{"formula": "MgO", "case": "vanadium substituting for magnesium, spin magnetic moments of 0 and 1 μB in charge states +3 and +2, respectively", "xc": "hybrid DFT (HSE06)", "remark": "such energies were too low in their lab check", "photon energy of vertical emission on electron capture at charge +3, if radiative [eV]": 4.96, "vertical photoionisation energy for hole release from charge state +3 [eV]": 1.58}
{"formula": "GaN", "case": "pair made of hydrogen in an interstitial position and sulfur substituting for nitrogen, μ_tot(q = +1) = 1 μB, μ_tot(q = 0) = 0 μB, q = +1 in a metastable atomic configuration", "xc": "HISS", "remark": "one charge is never the lowest (negative U); the pair isn't bound at some charges; such values missed their lab check", "photon energy of vertical emission on electron capture at charge +1, if radiative [eV]": 1.19, "vertical photoionization energy for electron emission from charge state 0 [eV]": 3.37, "vertical emission energy for radiative hole capture at charge state 0 [eV]": 0.69, "vertical photoionisation energy for hole release from charge state +1 [eV]": 2.87}
{"formula": "monoclinic HfO2", "sg": "P21/c, monoclinic", "case": "pair made of tantalum substituting for hafnium and tin substituting for hafnium, spin magnetic moments of 1 and 0 μB in charge states 0 and -1, respectively", "xc": "HISS", "remark": "one charge is never the lowest (negative U); such values missed their lab check", "photon energy of vertical emission on electron capture at charge 0, if radiative [eV]": 0.69, "vertical photoionization energy for electron emission from charge state -1 [eV]": 3.08}
{"formula": "α-quartz SiO2", "sg": "P3221", "case": "F on O's site next to Sn on Si's site, net spin 1 μB at charge 0 and 0 μB at charge -1, in a metastable form at charge 0", "xc": "hybrid DFT (HSE06)", "remark": "it has rearranged away from the named sites; such energies were too low in their lab check", "photon energy of vertical emission on electron capture at charge 0, if radiative [eV]": 1.99, "vertical photoionization energy for electron emission from charge state -1 [eV]": 4.99, "vertical emission energy for radiative hole capture at charge state -1 [eV]": 2.84, "vertical photoionisation energy for hole release from charge state 0 [eV]": 5.83}
{"formula": "α-Al2O3", "sg": "R-3c", "case": "interstitial Pt, net spin 1 μB at charge +1 and 0 μB at charge 0", "xc": "DFT (r2SCAN)", "remark": "such energies were too low in their lab check", "photon energy of vertical emission on electron capture at charge +1, if radiative [eV]": 2.02, "vertical photoionization energy for electron emission from charge state 0 [eV]": 5.80, "vertical emission energy for radiative hole capture at charge state 0 [eV]": 1.35, "vertical photoionisation energy for hole release from charge state +1 [eV]": 5.13}
{"formula": "rutile O2Ti", "case": "iron substituting for titanium, spin magnetic moments of 5 and 4 μB in charge states -1 and -2, respectively", "xc": "DD-r2SCAN", "remark": "depends on the cell's size; the host also self-traps holes; such values missed their lab check", "vertical emission energy for radiative hole capture at charge state -2 [eV]": 1.94}
{"formula": "beta-Ga2O3", "sg": "C2/m, monoclinic", "case": "osmium substituting for gallium, on Ga bonded to 6 O at 2.00 Å on average, magnetization 2 μB per cell at charge +1 and 1 μB per cell at charge 0", "xc": "DFT (r2SCAN)", "remark": "the host also self-traps holes; such energies were too low in their lab check", "vertical emission energy for radiative hole capture at charge state 0 [eV]": 1.89}
{"formula": "tetragonal O3SrTi", "case": "iridium substituting for titanium, spin magnetic moments of 1 and 0 μB in charge states 0 and -1, respectively", "xc": "DFT (r2SCAN)", "remark": "depends on the cell's size; may include a distortion of the host itself; such energies were too low in their lab check", "photon energy of vertical emission on electron capture at charge 0, if radiative [eV]": 0.38, "vertical photoionization energy for electron emission from charge state -1 [eV]": 1.69, "vertical emission energy for radiative hole capture at charge state -1 [eV]": 0.61, "vertical photoionisation energy for hole release from charge state 0 [eV]": 1.92}
{"formula": "cubic O3Y2", "sg": "Ia-3, cubic", "case": "antimony substituting for yttrium, on Y bonded to 6 O at 2.28 Å on average, magnetization 1 μB per cell at charge +1 and 0 μB per cell at charge 0", "xc": "DFT (r2SCAN)", "remark": "one charge is never the lowest (negative U); the host also self-traps holes; such energies were too low in their lab check", "vertical emission energy for radiative hole capture at charge state 0 [eV]": 0.72, "vertical photoionisation energy for hole release from charge state +1 [eV]": 3.28}
{"formula": "diamond cubic Si", "sg": "Fd-3m", "case": "C on Si's site next to S on Si's site, net spin 1 μB at charge +1 and 0 μB at charge 0", "xc": "DFT (r2SCAN)", "remark": "such energies were too low in their lab check", "photon energy of vertical emission on electron capture at charge +1, if radiative [eV]": 0.49, "vertical photoionization energy for electron emission from charge state 0 [eV]": 0.65, "vertical emission energy for radiative hole capture at charge state 0 [eV]": 0.12, "vertical photoionisation energy for hole release from charge state +1 [eV]": 0.29}
{"formula": "ordered Hf0.5Zr0.5O2", "sg": "Pc, monoclinic", "case": "carbon substituting for oxygen, O position, neighbour shell 1 Hf + 2 Zr averaging 2.11 Å, spin moment 0 μB at q = 0, 1 μB at q = -1, metastable at q = -1", "xc": "hybrid DFT (HSE06)", "remark": "one charge is never the lowest (negative U); a lower electronic state was found; the host also self-traps holes; such energies were too low in their lab check", "vertical emission energy for radiative hole capture at charge state -1 [eV]": 1.68}
{"formula": "monoclinic O2Zr", "sg": "P21/c, monoclinic", "case": "iridium substituting for zirconium, spin magnetic moments of 1 and 0 μB in charge states -2 and -3, respectively", "xc": "hybrid DFT (HSE06)", "remark": "one charge is never the lowest (negative U); the host also self-traps holes; such energies were too low in their lab check", "vertical emission energy for radiative hole capture at charge state -3 [eV]": 3.06, "vertical photoionisation energy for hole release from charge state -2 [eV]": 4.81}
{"formula": "AlN", "case": "yttrium substituting for aluminum, spin magnetic moments of 1 and 0 μB in charge states +1 and 0, respectively", "xc": "HISS", "remark": "such values missed their lab check", "photon energy of vertical emission on electron capture at charge +1, if radiative [eV]": 5.20, "vertical photoionisation energy for hole release from charge state +1 [eV]": 1.42}
{"formula": "4H-CSi", "case": "zinc substituting for silicon, hexagonal (h) Si lattice site, total magnetic moment 2 μB in charge state 0 and 1 μB in charge state -1, metastable form for charges 0 and -1", "xc": "DFT (r2SCAN)", "remark": "the spin is unsure; such energies were too low in their lab check", "photon energy of vertical emission on electron capture at charge 0, if radiative [eV]": 1.91, "vertical photoionization energy for electron emission from charge state -1 [eV]": 2.31, "vertical emission energy for radiative hole capture at charge state -1 [eV]": 0.29, "vertical photoionisation energy for hole release from charge state 0 [eV]": 0.69}
{"formula": "zinc-blende ZnSe", "sg": "F-43m", "case": "Sn on Zn's site, net spin 0 μB at charge +2 and 1 μB at charge +1", "xc": "DD-r2SCAN", "remark": "such values missed their lab check", "photon energy of vertical emission on electron capture at charge +2, if radiative [eV]": 0.89, "vertical photoionization energy for electron emission from charge state +1 [eV]": 2.00, "vertical emission energy for radiative hole capture at charge state +1 [eV]": 0.81, "vertical photoionisation energy for hole release from charge state +2 [eV]": 1.92}
{"formula": "hexagonal La2O3", "sg": "P-3m1", "case": "C on O's site, net spin 1 μB at charge +5 and 0 μB at charge +4, in a metastable form at charge +5", "xc": "DD-r2SCAN", "remark": "it has rearranged away from the named sites; one charge is never the lowest (negative U); an unsure charge correction; such values missed their lab check", "photon energy of vertical emission on electron capture at charge +5, if radiative [eV]": 3.30}
{"formula": "OZn", "case": "arsenic substituting for oxygen, spin magnetic moments of 1 and 0 μB in charge states 0 and -1, respectively", "xc": "HISS", "remark": "such values missed their lab check", "photon energy of vertical emission on electron capture at charge 0, if radiative [eV]": 0.23, "vertical photoionization energy for electron emission from charge state -1 [eV]": 1.65, "vertical emission energy for radiative hole capture at charge state -1 [eV]": 1.81, "vertical photoionisation energy for hole release from charge state 0 [eV]": 3.23}
{"formula": "zinc-blende GaAs", "sg": "F-43m", "case": "Zn on Ga's site next to a vacancy of Ga, net spin 2 μB at charge 0 and 1 μB at charge -1", "xc": "DD-r2SCAN", "remark": "the same atoms are lower as another defect; it has rearranged away from the named sites; such values missed their lab check", "photon energy of vertical emission on electron capture at charge 0, if radiative [eV]": 0.22, "vertical photoionisation energy for hole release from charge state 0 [eV]": 1.13}
{"formula": "Ge", "case": "pair made of substitutional tin and substitutional nitrogen, spin magnetic moments of 0 and 1 μB in charge states +1 and 0, respectively", "xc": "hybrid DFT (HSE06)", "remark": "such energies were too low in their lab check", "photon energy of vertical emission on electron capture at charge +1, if radiative [eV]": 0.41, "vertical photoionization energy for electron emission from charge state 0 [eV]": 0.47, "vertical emission energy for radiative hole capture at charge state 0 [eV]": 0.32, "vertical photoionisation energy for hole release from charge state +1 [eV]": 0.38}